crystal, space group, system, theory, remark, ΔE_sub [eV]
trigonal Sn2Si9C, #156, "Ga-on-Si substitution (site 6 of 9), 1 in 27", HSE06, -, 0.14
L10 VIr, P4/mmm, "Ge substituting for Ir, 1 in 16", PBEsol, -, 0.10
monoclinic Ga3AlSeTe5, #8, "Sb-on-Se substitution, 1 in 5", HSE06, doubtful: it includes the strain energy of another functional's geometry, 1.56
alpha-NiMoO4, C2/m, "Fe substituting for Ni (site 2 of 2), 1 in 4", PBEsol, -, -0.61
monoclinic AsSe2, #12, "P-on-Se substitution (site 3 of 4), 1 in 24", PET-OMAD-S+D3(BJ) (machine-learned potential), -, 0.34
Mg4Pd2GaAl, P-6m2, "Pt substituting for Pd (next to 3 Al and 8 Mg), 1 in 8", r2SCAN+SOC, -, -0.94
TiAl, Pmma, "Hf substituting for Ti (next to 6 Al and 6 Ti), 1 in 16", PET-MAD-S 1.6 (machine-learned potential), -, 0.34
tetragonal MgW4Ir5, #123, "Mn-on-W substitution (site 1 of 2), 1 in 16", r2SCAN, -, 0.14
orthorhombic Cu2FeSiSe4, #42, "Sb-on-Si substitution, 1 in 4", BEEF-vdW, doubtful: it includes the strain energy of another functional's geometry, 1.10
MAX-phase Nb2GaC, -, "As-on-Ga substitution, 1 in 8", AM05, doubtful: it includes the strain energy of another functional's geometry, 0.03
tetragonal Mg3BN3, #123, "Sr-on-Mg substitution (4-fold site), 1 in 12", HSE06, doubtful: it includes the strain energy of another functional's geometry, 2.16
monoclinic Pb8Se5Te3, #12, "S-on-Te substitution (site 1 of 2), 1 in 9", PET-MAD-S 1.6 (machine-learned potential), -, -0.22
TiAl3-type TaPd3, -, "Al-on-Ta substitution, 1 in 9", PBEsol, -, -0.44
Y2Pt3Pd3, Pmmm, "Ag substituting for Pt (site 3 of 3), 1 in 12", PBEsol, -, 0.60
rhombohedral InGa3N4, #160, "Cd-on-In substitution, 1 in 4", PET-OMat-S (machine-learned potential), -, 1.73
monoclinic Al2Ge2O7, #11, "Sb-on-Ge substitution (site 1 of 2), 1 in 8", r2SCAN, -, 2.73
monoclinic LaScNiS3, #11, "Se-on-S substitution (4-fold site), 1 in 12", mBEEF, doubtful: it includes the strain energy of another functional's geometry, 0.44
trigonal Ba2Zn6Sn3, #157, "La-on-Ba substitution, 1 in 6", PBEsol, -, -0.37
rutile GeO2, -, "Au-on-Ge substitution, 1 in 8", PBEsol, -, 6.52
GaAl2AsSb2, I-4m2, "Sn substituting for Ga, 1 in 5", optB88-vdW, doubtful: it includes the strain energy of another functional's geometry, 1.11
monoclinic AuCoS2, #13, "Ag-on-Au substitution, 1 in 8", PET-MAD-S 1.6+D3(BJ) (machine-learned potential), -, -0.07
rock salt GaTe, -, "Si-on-Ga substitution, 1 in 27", HSE06, -, 1.09
monoclinic KBiO2, #15, "Pb-on-Bi substitution, 1 in 8", r2SCAN, -, 1.25
tetragonal Cs2PbCrCl6, #87, "Sn-on-Pb substitution, 1 in 4", PBEsol, -, 0.27
orthorhombic La4RhGa3, #25, "Zr-on-La substitution (next to 7 Ga), 1 in 16", PBEsol, -, 0.49
monoclinic Ba4PoI4, #12, "Te-on-I substitution (5-fold site), 1 in 12", r2SCAN+SOC, doubtful: it includes the strain energy of another functional's geometry, -0.73
monoclinic ScInGa2O6, #8, "N-on-O substitution (next to 3 Ga), 1 in 18", MACE-MPA-0 (machine-learned potential), -, 3.97
monoclinic HfNbCoSi2, #12, "Ge-on-Si substitution (next to 3 Co, 4 Hf, 1 Nb and 1 Si), 1 in 12", r2SCAN+SOC, doubtful: it includes the strain energy of another functional's geometry, 0.77
CaB2GeO6, R-3, "In substituting for Ge, 1 in 4", r2SCAN, -, 2.49
cubic MoCu3Te4, #215, "P-on-Te substitution, 1 in 16", SG4, -, -0.34
cubic TiCu2Ga, #225, "Zn-on-Cu substitution, 1 in 16", r2SCAN+D3(BJ), -, 0.48
trigonal Y3Au2Al3, #157, "Ni-on-Au substitution, 1 in 6", LDA, doubtful: it includes the strain energy of another functional's geometry, 0.78